DFT results

crystal  case  theory  remark  result
Si(111) with every top Si atom bearing a single F  etch step (*Si)3Si• + FNO(g) → (*Si)3SiF + NO(g) (the dangling bond taking F from FNO), 1.15 nm² cell  r2SCAN+rVV10  this method missed its lab check on barriers; no saddle was found; semilocal DFT tends to lower or remove radicals' barriers  activation energy from the initial state 0.00 eV; overall barrier height with desorption, max(E_j − E_i) for state j after state i 0.13 eV
low-cristobalite SiO2(101) carrying 4.9 single (Q³) SiOH groups per 100 Å²  reaction O-SiHCl2* + H → O-SiCl2* + H2 (hydrogen abstraction by a radical; following O-H* + SiHCl3 → O-SiHCl2* + HCl; the grafted Si is bonded to one O of the surface), 1.63 nm² cell  RPBE//r2SCAN+rVV10  not checked against measurements  E(TS) − E(adsorbed reactants) 0.08 eV; transition-state energy relative to the separated reactants 0.10 eV; reverse activation energy relative to the adsorbed products 0.76 eV; overall kinetic barrier (largest E_later − E_earlier over all pairs of states, counting desorption) 0.10 eV